* P1 Pd1 Y1 [P-6m2]: DFT (PBEsol) (remark: without LO-TO splitting) top optical phonon 328 cm-1
* Al1 Co4 Cu3 [Cm]: EAM (force field) (remark: without LO-TO splitting) top optical phonon 332 cm-1
* Ag2 S4 Sn1 Zn1 [I222]: PET-OMAD-S (machine-learned potential) (remark: doubtful: it relaxed to a cell whose proportions differ from the given one's by over 8%; without LO-TO splitting) top optical phonon 362 cm-1
* Hg1 Pb1 S2 [P4/mmm]: PET-MAD-S 1.6 (machine-learned potential) (remark: without LO-TO splitting) top optical phonon 171 cm-1
* C7H6N4S [P-1]: r²SCAN+D3(BJ) (remark: without LO-TO splitting) top optical phonon 3149 cm-1
* Be1 Cd7 S6 Se2 [P3m1]: SevenNet-0 (machine-learned potential) (remark: without LO-TO splitting) top optical phonon 533 cm-1
* Co1 Ta2 Zn1 [P4/mmm]: PET-OMat-S (machine-learned potential) (remark: without LO-TO splitting) top optical phonon 201 cm-1
* TaNbAsBi [Cm]: PET-MAD-S 1.6 (machine-learned potential) (remark: without LO-TO splitting) top optical phonon 266 cm-1
* Al7 Cu6 Ni1 [P2/m]: DFT (PBEsol) (remark: without LO-TO splitting) top optical phonon 335 cm-1
* Cd2 Hg2 Se1 Te3 [P3m1]: Stillinger-Weber (force field) (remark: without LO-TO splitting) top optical phonon 204 cm-1
* C8H16N2O8S2 [P-1], at 6 GPa: rVV10 (remark: doubtful: the cell isn't fully relaxed; without LO-TO splitting) top optical phonon 3276 cm-1
* TiNi2Al5 [P2/m]: DFT (PBEsol) (remark: without LO-TO splitting) top optical phonon 436 cm-1